formula; symmetry; case; method; remark; result
shorted Pt(110)/t-HfO2(100) (P42/nmc)/Pt(110) capacitor; -; 8 cation planes thick, clamped to the polar phase's lattice, pseudocubic indices, fourfold axis in the plane along the polar phase's long axis, fcc Pt strained to fit the film, abrupt single-domain model, at the narrower of its two interfaces; r²SCAN+rVV10; "not checked against measurements; the electrode is strained by up to 6.2%; the film didn't stay uniform, so its phase and any polarization are only the starting ones; an electrode reconstructed; the film reconstructed here"; "d_int (last cation plane of the film to first plane of the electrode) 2.60 Å; first-layer buckling of the electrode 0.84 Å; total Bader charge in the interface-side half of the electrode slab -0.52 e/nm²; average atoms-in-molecules (AIM) charge q(O) of the film's outermost oxygen -1.15 e; largest outward offset of the film's O from its terminal cation layer 1.10 Å"
aqueous-phase scission of the tungsten–oxygen bond in WO2(OH)-OWO2OH (a molecular model for WO3) by HF; -; extra explicit waters: 4, etchant: 1 M, path: new group binds to the metal first; B3LYP-D4/C-PCM; "this method missed its lab check; the metal has fewer neighbors than in many solids, so may react far more easily than its film; the metal may hold too few waters; ωB97M-V's barriers on metals are below measured ones; forms with a further bridge, which can be much lower, were left out"; free energy rise between the two structures that determine the ωB97M-V barrier (25 °C) 55.2 kJ/mol
alpha-quartz silica; -; Mg_{Si}–P_{Si} center, N↑ − N↓ equivalent to 1 μB at q = +2 and 0 μB at q = +1; HISS; it has rearranged away from the named sites; "ΔQ (+2/+1) 3.40 amu^½ Å; largest atomic displacement between the +2 and +1 charge states 0.45 Å"
gaseous AlMe2(PH3); -; name: dimethyl(phosphine)aluminium; G0W0@ωB97X-D3(BJ)//ωB97X-D3(BJ); not checked against measurements; "electron binding energy of occupied level 7, numbered downward from the highest with degenerate levels taken together 13.2 eV; electron binding energy of occupied level 8, numbered downward from the highest with degenerate levels taken together 13.5 eV; electron binding energy of occupied level 9, numbered downward from the highest with degenerate levels taken together 13.5 eV; electron binding energy of occupied level 10, numbered downward from the highest with degenerate levels taken together 13.7 eV; electron binding energy of occupied level 11, numbered downward from the highest with degenerate levels taken together 14.6 eV; electron binding energy of occupied level 12, numbered downward from the highest with degenerate levels taken together 14.7 eV"
CuAu-I ordered GaInAs2; -; Be_{Ga}–Te_{As} center, atomically ordered alloy, global-minimum geometry for each charge state q; HSE06; not checked against measurements; "lowest eigenvalue of the elastic dipole tensor in charge state 0 (positive for lattice expansion) -1.4 eV; median of the three elastic dipole tensor eigenvalues for the defect with charge 0 (positive when the crystal tends to expand) -0.4 eV; highest principal component of the elastic dipole tensor, P_max (charge state 0, positive for expansion of the host) 0.4 eV"
cubic Y2O3; Ia-3; Ni on Y's site, charge 0, spin 1/2, on the Y site with 6 O at a mean 2.28 Å, about Ci symmetry, nucleus: Y with 6 O at 2.24 to 2.33 Å, 3.96 Å from the atom with the most spin, mean of 2 alike; PBEsol on HSE06 geometries; "hardly checked against measurements for such a metal; the isotropic part lacks core polarization"; "isotropic part of the ⁸⁹Y hyperfine tensor -0.02 MHz; A_dip(⁸⁹Y) (A∥ = A_iso + 2A_dip) 0.03 MHz"
GeCl3I + HI → GeCl2I2 + HCl protolysis transition state in the gas phase; -; on the singlet surface; ωB97X-D3(BJ); -; "r_Ge–Cl (breaking bond) 2.39 Å; MBO of the breaking Ge–Cl bond 0.61; r_H–I (breaking bond) 1.96 Å; MBO of the breaking H–I bond 0.40; Ge-I distance (forming bond) 2.82 Å; Mayer bond order (MBO) of the Ge–I bond being formed 0.64"
amorphous In-Ga-Zn oxide (In:Ga:Zn = 2:3:1); -; "O atom (neighbours Ga at 1.83 Å (which has 4 O), In at 2.11 Å (5 O), In at 2.13 Å (4 O); 2.59 Å from the defect) at an O vacancy holding one H (charge +1; as H on metal; the missing O was bonded to 3 In; nearest metals In at 2.0 Å, In at 2.1 Å, In at 2.4 Å, Ga at 3.1 Å and Zn at 3.3 Å)"; r²SCAN ΔSCF; "not checked against measurements; a learned potential made the glass; without the cell's charged background, about 0.2 eV higher per unit of positive charge"; O 1s core-level shift (CLS) from the mean O binding energy in the pristine film 0.00 eV
gallium zinc oxide (amorphous, 1 Ga per 2 Zn); -; "O atom (bonded to 1 Ga and 2 Zn; 2.85 Å from the defect) at interstitial H (charge -1; as H on metal; nearest metals Ga at 1.6 Å, Ga at 2.4 Å, Zn at 3.0 Å, Zn at 3.2 Å and Zn at 3.3 Å)"; r2SCAN; "not checked against measurements; a learned potential made the glass; usually not the lowest form at this charge; includes a lasting rearrangement of the glass; without the cell's charged background, about 0.2 eV higher per unit of positive charge; with the core hole its sign may differ"; "initial-state O 1s binding energy relative to the average for oxygen in the defect-free film -0.51 eV; O 1s binding energy shift in the initial-state approximation, relative to the same atom without the defect 0.06 eV"
Mn substituting for Al at the Σ5 (310)[001] symmetric tilt grain boundary in θ-CuAl2; -; 2.2 solute atoms/nm²; r2SCAN; may include another fault beside the boundary; "minimum Mn-Al distance 2.68 Å; minimum Mn-Cu distance 2.89 Å; q_Bader(Mn solute) 0.25 e; normal expansion relative to the clean grain boundary -0.02 Å; manganese solute magnetic moment 3.83 μB"
hydroxylated α-Al2O3(0001) surface with 15.3 bridging OH groups per nm²; -; "C atom (bonded to 3 H and O; one of 4 alike) of intact adsorbed Ti(OMe)4, coverage = 0.73/nm2"; HSE06 ΔSCF on r²SCAN+rVV10 geometries; its lab check passed, but had no case like this; C 1s binding energy (referenced to the vacuum level of the adsorbate-free surface, calibrated to one measured line) 291.07 eV
beta-gallium(III) oxide; -; Au_{Ga}, Ga sublattice position coordinated by 6 O atoms, mean separation 2.00 Å, total spin magnetization 1 μB (charge state +1), 0 μB (charge state 0); HISS + one-dimensional multiphonon theory with HSE06 coupling; "from an extrapolated curve; other routes probably dominate; depends on where the coupling is taken; such values missed their lab check badly, and real capture can be far faster"; electron capture cross section by direct multiphonon emission at 300 K for the defect in charge state +1 1.8e-19 cm²
the reaction C2H6* → C2H5* + H* on Al-terminated NiAl(100); -; -; harmonic transition-state theory on optB88-vdW//rev-vdW-DF2; the same calculation in rev-vdW-DF2 missed its lab check on barriers; "log10 kf(200 °C) in s⁻¹ 2.6; log10 kf(300 °C) in s⁻¹ 4.0; log10 kf(400 °C) in s⁻¹ 5.0; lg(k_rev/s⁻¹) at 300 °C, site-normalised, unit coverages -1.3; reactive sticking coefficient at 300 °C (log10) -7.6"
orthorhombic Cu-Al compound Cu3Al; No. 59; isolated [010] nanowire with a diameter of 0.49 nm, made, repeat unit Al2Cu6 (8 atoms), axes chosen so that a is shorter than b; r2SCAN; -; "fraction of bulk bonds broken in the ideal cut (bond cutoff 3.08 Å) 46 %; fraction of undercoordinated atoms in the ideal bulk-cut structure 100 %"
rutile tin dioxide; No. 136; Cu_{Sn}, charge state -1, 2 unpaired electrons, free-carrier scattering neglected, defect concentration 1 × 10²⁰ cm⁻³, directionally averaged; r²SCAN + T-matrix and Boltzmann transport; "this method missed its lab check on dopants that give free carriers; the defect's scattering is probably a little low; leaves out scattering by the defect's spin or reorientation"; "κL reduction at 300 K 14 %; additional thermal resistivity at 300 K 3.6 m K/kW"
ZrCl4 adsorption complex on clean Nb(110); -; molecularly adsorbed at 0.81 per nm²; vdW-DF2; "the same calculation in r2SCAN+rVV10 missed its lab check; partly dissociated, with a bond stretched by over 18%"; ΔE_ads (negative means binding) -2.32 eV
C; Fd-3m; Sn on C's site next to a vacancy of C, charge +1, spin 1/2, about C2h symmetry, nucleus: C with 4 C at 1.54 to 1.55 Å, 2.41 Å from the atom with the most spin, mean of 2 alike; DD-PBE0 on HSE06 geometries; -; "A_iso(¹³C) 11.8 MHz; axial component b of the carbon-13 hyperfine tensor (A∥ = a + 2b) 2.52 MHz; net unpaired spin inside the atomic Voronoi polyhedron 0.018 electrons"
complex of one nitrogen vacancy and 2 hydrogen atoms near the interface of Si3N4 on the polar surfaces of GaN; -; 1.5 Å into amorphous Si3N4 from interface 1 (Ga face, (0001), of GaN); HSE06; one site in one model; integrated spin density in charge state -1 0.00 μB
strontium and niobium co-doped tetragonal-phase Hf0.5Zr0.5O2 (P42/nmc), at 6.25% and 12.5% of cation sites, respectively; -; zero pressure, one Hf13Zr13Nb4Sr2O64 SQS; r²SCAN+rVV10; "this method missed its lab check; the tetragonal cell is distorted, and is tetragonal only on average"; energy relative to the polar orthorhombic Pca2_1 phase 11.3 meV per formula unit
OH/Si(111) at 1 ML coverage (one OH atop each surface Si); -; loss peak (mostly the O-H stretch of OH bonded to Si) in the infrared difference spectrum (after less before, reacting groups only, field normal to the surface, 20 cm-1 line width) of the step O-H* + SiMe3(NMe2) → O-SiMe3* + HNMe2, supercell cross-section 1.2 nm²; r²SCAN+rVV10; "an idealized termination; the product may have lower forms"; wave number (harmonic) 3773 cm-1
hexagonal MoC (molybdenum monocarbide); No. 187; Cr_{i}; PBEsol on r²SCAN geometries; not checked against measurements; heat of solution of Cr from bulk chromium 6.28 eV
indium zinc oxide (amorphous, 1 In per 3 Zn); -; "Zn atom (bonded to 4 O; 3.91 Å from the defect) at an O vacancy holding one H (charge +1; as H on metal; the missing O was bonded to 1 In and 3 Zn; nearest metals In at 1.8 Å, Zn at 2.1 Å, Zn at 2.2 Å, Zn at 2.2 Å and In at 3.3 Å)"; r2SCAN; "not checked against measurements; a learned potential made the glass; without the cell's charged background, about 0.2 eV higher per unit of positive charge; with the core hole its sign may differ"; "initial-state Zn 1s binding energy relative to the average for zinc in the defect-free film 0.15 eV; Zn 1s binding energy shift in the initial-state approximation, relative to the same atom without the defect -0.07 eV"
the second transition state in the aqueous cleavage of the Si-Ge bond of Si(OH)3-GeH3 (a cluster model of SiGe) by NH2O⁻; -; "3 further explicit waters, etchant at 1 mol/L, associative path; at this point: Si-Ge breaks"; B3LYP-D4/C-PCM; -; "Si–Ge distance to the leaving group 3.029 Å; absolute value of the imaginary frequency 110 cm-1"
monoclinic HfO2; P21/c; W on Hf's site next to interstitial H, charge -1, spin 1, about C1 symmetry, nucleus: W with 1 H at 1.64 Å and 7 O at 2.01 to 2.67 Å, part of the defect and with the most spin; r²SCAN on HSE06 geometries; "transition-metal guests' couplings missed their lab check; the orbital term is left out, and may be large; the isotropic part lacks core polarization; in a test radical the isotropic part was over 25% off the all-electron value"; axial hyperfine parameter b for ¹⁸³W (with A∥ = a + 2b) 10.3 MHz